First-principles data

[BEEF-vdW on rev-vdW-DF2 geometries] clean nickel (111) surface, ordered monolayer of the sulfonic acid C4H10O3S (R-SO3H → RSO3* + ½ H2, R = butyl), molecular coverage 3.21 nm⁻², 1 per periodic cell (remark: not checked against measurements; uncertain by about 0.2 μB): change in the ferromagnetic slab's spin moment on coating = 0.2 μB per molecule